{"compound": "gaseous HfI(NMe2)3⁻", "system": "doublet, anion of: tris(dimethylamido)iodohafnium", "method": "ωB97X-D3(BJ)", "remark": "the ion is at best metastable", "hafnium–iodine distance [Å]": 2.902, "shortest Hf–N bond length (central atom to ligand) [Å]": 2.066, "longest Hf(center)–N(ligand) distance [Å]": 2.101, "smallest angle between Hf–I and Hf–N bonds at the same Hf atom [deg]": 94, "θ_max(I–Hf–N) [deg]": 157, "narrowest N–Hf–N angle [deg]": 95}
{"compound": "Mo3B2", "space_group": "P4/mbm, tetragonal", "method": "HSE06", "remark": "not checked against measurements", "S_F, summed over both spins [Å⁻²]": 34.6, "mean Fermi velocity v_F [×10⁵ m/s]": 7.05, "density of states at the Fermi level [states/(eV atom)]": 0.388}
{"compound": "cluster of 6 Ni atoms on Mo(110)", "system": "most stable structure located, not reacted with the substrate", "method": "r2SCAN+rVV10", "remark": "this method missed its lab check", "per-atom dissociation energy of the supported cluster into isolated adatoms [eV]": 0.31, "binding energy of one atom to the rest of the adsorbed cluster, relative to an isolated adatom (positive if bound) [eV]": 0.53, "formation energy per atom with respect to bulk metal [eV]": 0.05, "E_b/n relative to isolated gas-phase atoms (positive = bound) [eV]": 4.79, "energy cost of dividing into two surface-bound clusters with 4 and 2 atoms [eV]": 0.60, "energy cost of dividing into two surface-bound clusters with 3 and 3 atoms [eV]": 0.59}
{"compound": "gaseous AsF2", "system": "name: arsenic difluoride", "method": "ωB97M-V//ωB97X-D3(BJ)", "remark": "not checked against measurements", "vertical ionization potential [eV]": 9.18, "IP_ad [eV]": 9.02, "E(neutral) − E(anion) with both at the neutral equilibrium geometry [eV]": 0.93, "adiabatic electron affinity (AEA) [eV]": 1.15, "vertical detachment energy (VDE) of the anion [eV]": 1.32}
{"compound": "cubic Y2O3", "space_group": "Ia-3, cubic", "system": "interstitial Mo, each chemical potential set to the energy per atom of the pure element", "method": "HSE06", "remark": "a lower state may be missing; a hybrid suits this metal reservoir poorly; not checked against measurements", "ΔE_f(q = +1) with the Fermi energy at the VBM [eV]": 0.90, "ΔE_f(q = 0) with the Fermi energy at the VBM [eV]": 5.16}
{"compound": "tetragonal BaTiO3(001) film (space group P4mm) between two short-circuited RuO2-terminated SrRuO3(001) electrodes", "system": "17 cation planes thick, ending in BaO, cubic perovskite SrRuO3 strained to fit the film, abrupt single-domain model, with Pb in place of all the outermost cations at its top interface, polarized toward the top interface", "method": "PBEsol on r2SCAN+rVV10 geometries", "remark": "not checked against measurements; sensitive to spin; a band edge may be pinned at the Fermi level", "E_z in the film (+z along the out-of-plane polarization) [MV/cm]": -2.1}
{"compound": "amorphous Ga-Zn-O with Ga:Zn = 1:1", "system": "Zn atom (neighbours O at 2.02, 2.02, 2.08, 2.10 and 2.12 Å; nearest metal Ga at 2.90 Å; 4.94 Å from the defect) at an O vacancy (charge +1; the missing O was bonded to 2 Ga and 1 Zn; nearest metals Ga at 1.6 Å, Ga at 1.8 Å, Zn at 2.5 Å, Ga at 3.0 Å and Zn at 3.3 Å)", "method": "r2SCAN", "remark": "a learned potential made the glass; this form is never the stable one in HSE06", "atomic s spin population ρ_s in the PAW sphere [electrons]": 0.002, "p component of the local spin magnetization in the PAW sphere [electrons]": 0.002, "atomic d spin population ρ_d within the PAW radius [electrons]": 0.004}
{"compound": "the gas-phase dissociative ionization e⁻ + 1,4-C6H4F2 → C6H3F2⁺ (SMILES Fc1[c]cc(F)cc1) + H + 2 e⁻", "system": "parent molecule: 1,4-difluorobenzene", "method": "r2SCAN-D4//ωB97X-D3(BJ)", "thermodynamic threshold energy at 0 K [eV]": 13.67}
{"compound": "amorphous InGaZnO4 (cooled at 3 K/ps)", "system": "Ga atom (neighbours O at 1.87, 1.89, 1.93 and 2.01 Å; H at 1.71 Å; nearest metal Zn at 2.75 Å; 1.71 Å from the defect) at an O vacancy holding one H (charge +1; as H on metal; the missing O was bonded to 1 In, 1 Ga and 2 Zn; nearest metals Zn at 1.7 Å, Zn at 1.8 Å, Ga at 2.1 Å, In at 3.0 Å and Zn at 3.2 Å)", "method": "r2SCAN", "remark": "such values missed their lab check; a learned potential made the glass; includes a lasting rearrangement of the glass", "C_Q (e²qQ/h) of ⁷¹Ga [MHz]": 17.1, "quadrupole asymmetry parameter η": 0.30}
{"compound": "clean Pt(111)", "system": "reaction MoF6 → MoF5* + F*, 1.07 nm² surface unit cell, gas-phase pressure of 10 Pa", "method": "transition-state theory on rev-vdW-DF2//r2SCAN+rVV10", "remark": "this method missed its lab check on sticking probabilities; a higher saddle may lie on the way; a structure isn't fully relaxed; its electronic state is in doubt; the product can fall back, so it assumes a further step that takes 1 s", "log₁₀ of the net reaction rate per surface site (s⁻¹) at 150 °C, side reactions ignored": -17.6, "log₁₀ of the net reaction rate per surface site (s⁻¹) at 250 °C, side reactions ignored": -16.3, "log₁₀ of the net reaction rate per surface site (s⁻¹) at 350 °C, side reactions ignored": -15.4, "log₁₀ of the net reaction rate per surface site (s⁻¹) at 450 °C, side reactions ignored": -14.7}
{"compound": "fourth transition state in the aqueous cleavage of the Si-N bond of Si(NH2)3-NHSiH3 (a cluster model of silicon nitride) by H3PO4 with H3O⁺", "system": "3 further explicit waters, etchant at 1 mol/L, its parts already together, associative path; at this point: 2 H transfers", "method": "ωB97M-V/SMD//B3LYP-D4", "Wiberg bond index (WBI) for the Si-N bond to the departing group": 0.68, "central Si atomic charge (IAO) [e]": 1.72, "net atomic charge of the leaving N from IAO population analysis [e]": -1.19}
{"compound": "clean W(110)", "system": "reaction [C2H5O]* + HfCl4 → Cl* + [C2H5O]HfCl3 at a full inhibitor layer of ethanol (bound by EtOH → C2H5O* + ½ H2; 6.7 per nm²), 1.48 nm² periodic slab model", "method": "optB88-vdW//r2SCAN+rVV10", "remark": "not checked against measurements", "reaction energy from the separated reactants to the adsorbed products [eV]": -1.10}
{"compound": "non-crystalline In–Ga–Zn oxide with [In]:[Ga]:[Zn] = 2:1:1", "system": "O atom (bonded to 2 In and 2 Zn at 2.08 to 2.22 Å), melt-quench model no. 2, without defects", "method": "HSE06 on r2SCAN geometries", "remark": "such values missed their lab check; a learned potential made the glass", "oxygen-17 quadrupolar coupling C_Q [MHz]": 2.21}
{"compound": "gas-phase reaction MoOF4 + SiH(OSiH3)3 → MoH(O)F3 + SiF(OSiH3)3", "system": "second reactant: a molecular model of a hydride; surface modeled: silica", "method": "PW6B95-D3(BJ)//ωB97X-D3(BJ)", "remark": "not checked against measurements", "enthalpy of reaction at 298 K [kJ mol⁻¹]": -43.6}
{"compound": "pristine RuAl(110)", "system": "Cl atom (in ClIn; bonded to In, and to Ru of the surface) of reacted InCl3 (split into ClIn (on Ru) and 2 × Cl (on Al and Ru)), surface coverage 1.00 nm⁻²", "method": "RPBE ΔSCF on r2SCAN+rVV10 geometries", "remark": "not checked against measurements; other products may be lower", "Cl 2p3/2 CLS vs. In-bonded Cl in gas-phase InCl3 (WF of the adsorbate-free surface added) [eV]": -3.06}
{"compound": "dehydrated amorphous SiO2 with 1.4 free OH groups per nm² and strained, exposed Si atoms", "system": "reaction BCl3 → BCl2* + Cl*, 1.45 nm² surface unit cell, gas-phase pressure of 10 Pa", "method": "transition-state theory on HSE06-D3(BJ)//r2SCAN+rVV10", "remark": "r2SCAN+rVV10 missed its lab check on sticking probabilities; one patch of a glass that a learned potential made; the slab has a lower form", "Arrhenius E_a of the reaction from the adsorbed state at 250 °C [eV]": 0.36, "log10 of the forward rate constant from the adsorbed state (s⁻¹) at 250 °C": 9.6, "log10 of the back-reaction rate constant in s⁻¹ at 250 °C": -3.8, "log10(r_fwd / s⁻¹) per site at 250 °C, reverse reaction neglected": 2.4}
{"compound": "NH3 adsorbed on fluorinated bixbyite In2O3(111), with 10.1 F per nm²", "system": "coverage 0.56 per nm², intact", "method": "ωB97M-V//r2SCAN+rVV10", "remark": "not checked against measurements; one of several forms of this termination; a bond of the surface opens", "adsorption energy E_ads (negative = exothermic) [eV]": -1.82}
{"compound": "bare TiN(100)", "system": "reaction [C2H6N]* + Ru(EtCp)2 → EtCp* + [C2H6N]Ru(EtCp) (Ru(EtCp)2 = bis(ethylcyclopentadienyl)ruthenium) at a full inhibitor layer of bis(dimethylamino)dimethylsilane (bound by SiMe2(NMe2)2 → SiC4H12N* + C2H6N*; 1.1 per nm²), less one molecule per cell,, 1.78 nm² cell, gas at 10 Pa", "method": "transition-state theory on rev-vdW-DF2//r2SCAN+rVV10", "remark": "not checked against measurements; from a constrained structure, not a true saddle; the separated products may be too high; with estimated vibrations", "log₁₀ of the net reaction rate per surface site (s⁻¹) at 150 °C, side reactions ignored": -24.3, "log₁₀ of the net reaction rate per surface site (s⁻¹) at 250 °C, side reactions ignored": -19.0, "log₁₀ of the net reaction rate per surface site (s⁻¹) at 350 °C, side reactions ignored": -15.6}
{"compound": "formation of the InCl(PH3)⁺/Cl⁻ ion pair in electron collisions with free InCl2(PH3) molecules", "method": "CCSD(T)//ωB97X-D3(BJ)", "remark": "not checked against measurements", "thermodynamic threshold energy at 0 K [eV]": 6.88}
{"compound": "wurtzite AlN", "system": "O–Hf defect pair (O_N–Hf_Al), charge-state-specific ground-state geometry", "method": "HSE06", "remark": "not checked against measurements", "ΔE_f (q = -1, E_F = E_VBM) at a hydrostatic volume change ΔV/V_0 = -1.5% [meV]": 260, "ΔE_f (q = -1, E_F = E_VBM) at a hydrostatic volume change ΔV/V_0 = +1.5% [meV]": -256, "E_form(ε_biax = -2%) − E_form(ε_biax = 0), (001) plane, q = -1, E_F = E_V [meV]": 656, "E_form(ε_biax = +2%) − E_form(ε_biax = 0), (001) plane, q = -1, E_F = E_V [meV]": -688, "change in defect formation energy at -1% strain under uniaxial stress along [100] for charge state -1, most favorable orientation, Fermi level at the VBM [meV]": 114, "change in defect formation energy at +1% strain under uniaxial stress along [100] for charge state -1, most favorable orientation, Fermi level at the VBM [meV]": -141}
{"compound": "atomic F adsorbate on Si(111) capped with one H per top Si atom", "system": "coverage of 0.87 nm⁻²", "method": "RPBE-D3//r2SCAN+rVV10", "remark": "not checked against measurements; a bond of the surface opens", "adsorption energy E_ads (negative = exothermic) [eV]": -3.20, "E(adsorbate/surface) − E(surface) − ½E(F2) [eV]": -2.22}
{"compound": "the gas-phase dissociative electron attachment e⁻ + IrOCl3 → IrOCl2 + Cl⁻", "method": "r2SCAN-D4//ωB97X-D3(BJ)", "remark": "not checked against measurements", "thermodynamic threshold energy at 0 K [eV]": -1.32}
{"compound": "elementary step HCOOH* + * → CHOH* + O* on Rh(111)", "method": "rev-vdW-DF2", "remark": "not checked against measurements", "surface reaction energy ΔE, each adsorbate in its own cell [eV]": 0.19}
{"compound": "metal-insulator-metal stack (amorphous ZrO2, TiN(001) electrodes)", "system": "Zr atom (bonded to 5 O at 1.97 to 2.20 Å; 3.4 Å into the amorphous ZrO2 from the electrode's outer plane) in a stack", "method": "PBEsol ΔSCF on r2SCAN geometries", "remark": "atoms' shifts narrowly missed their lab check; one small model of the interface; the stack has a lower, rebuilt form; a final state screened by an electron from the metal, up to 1 eV under the poorly screened one; the oxide's binding energies are probably too high", "offset of the solid's Fermi-referenced Zr 3d binding energy from the vacuum-referenced Zr 3d ionization energy of gaseous ZrF4 [eV]": -8.97}
{"compound": "amorphous Ga-Zn-O with Ga:Zn = 5:1", "system": "O atom (bonded to 3 Ga; 3.42 Å from the defect) (the lower in shift of 2 such) at an O vacancy holding one H (charge +1; as H on metal; the missing O was bonded to 2 Ga and 1 Zn; nearest metals Ga at 1.9 Å, Ga at 2.0 Å, Ga at 3.2 Å, Ga at 3.3 Å and Zn at 3.5 Å)", "method": "r2SCAN", "remark": "not checked against measurements; a learned potential made the glass; without the cell's charged background, about 0.2 eV higher per unit of positive charge; with the core hole its sign may differ", "O 1s XPS binding energy shift (initial-state approximation) referenced to the mean of all O sites in the defect-free film [eV]": -0.17, "initial-state O 1s core-level binding energy shift relative to the same atom in the defect-free structure [eV]": -0.05}
{"compound": "La-substituted m-phase ZrO2 (P21/c) with a La cation fraction of 6.25% and a compensating O-vacancy fraction of 1.56%", "system": "in-plane cell vectors of the polar phase's (111) plane scaled by +1% biaxial strain, own orientation of lowest energy, one special quasi-random Zr30La2O63 cell", "method": "r2SCAN+rVV10", "remark": "not checked against measurements", "shortest pseudocubic lattice parameter [Å]": 4.992, "second-longest pseudocubic lattice parameter [Å]": 5.141, "maximum pseudocubic lattice parameter [Å]": 5.340}
{"compound": "Cl loss from adsorbed MoO(NH)(OH)Cl2 to give MoO(NH)(OH)Cl* and Cl* on β-Mo2N(001) with Mo/N termination", "method": "rev-vdW-DF2", "d_TS(Mo-Cl), breaking bond [Å]": 3.15, "magnitude of the TS imaginary frequency with the slab atoms held fixed [cm-1]": 64, "q_Bader(ads) at the TS [e]": -1.68, "ZPE correction to E_a,fwd [eV]": -0.01}
{"compound": "amorphous Si3N4 film surface with NH2 and NH site densities of 4.3 and 4.3 nm⁻², respectively", "system": "(cyclopentadienyl)trimethoxohafnium adsorbed on a full inhibitor layer of acetic acid (bound by AcOH + NH2* → C2H3O2* + NH3; 4.3 per nm²), less one molecule per cell,, 1.16 nm² surface unit cell, gas-phase pressure of 10 Pa", "method": "transition-state theory on r2SCAN+rVV10", "remark": "not checked against measurements; one patch of a glass that a learned potential made; the slab has a lower form; with estimated vibrations", "log10(equilibrium coverage) of the molecularly adsorbed species at 250 °C, as a fraction of sites and with reactions neglected": -5.6}
{"compound": "isolated neutral Ni–Cs atom pair", "system": "collision: head-on, energy: CM frame, electronic state: lowest found", "method": "scalar-relativistic ωB97M-V", "remark": "not checked against measurements", "apsis of the collision at 1000 eV [Å]": 0.635, "apsis of the collision at 3000 eV [Å]": 0.4552}
{"compound": "amorphous HfO2 between W(110) electrodes with 6.2 more O per nm²", "system": "Hf atom (bonded to 6 O at 2.04 to 2.43 Å; 3.2 Å into the amorphous HfO2 from the electrode's outer plane) in a stack", "method": "r2SCAN", "remark": "one small model of the interface; the stack has a lower, rebuilt form", "Bader partial charge q of hafnium (ground state) [e]": 2.65, "increase in electron population on the core-hole atom from states within about 1 eV of the Fermi energy": 0.49}
{"compound": "a free-standing (100) film of 8 cation layers cut from tetragonal (P42/nmc) HfO2", "system": "indexed on a 3.6 × 3.6 × 5.2 Å cell, with 3 HF taken up on each face per 37 Å² cell", "method": "r2SCAN on r2SCAN+rVV10 geometries", "remark": "not checked against measurements; it may have no barrier to the lower form; sensitive to the arrangement of H; only metastable", "abs. face-to-face vacuum-level offset [eV]": 0.00}
{"compound": "conversion of gas-phase Ni(PF3)4 to solid elemental nickel and 4 equiv of PF3 gas", "method": "rev-vdW-DF2", "remark": "this method missed its lab check, putting depositions too far uphill", "reaction energy (electronic) [eV]": 1.91, "reaction free energy ΔG(T = 200 °C, p_i = 1 bar for each gas) [eV]": -0.60, "reaction free energy ΔG(T = 300 °C, p_i = 1 bar for each gas) [eV]": -1.07, "reaction free energy ΔG(T = 400 °C, p_i = 1 bar for each gas) [eV]": -1.52}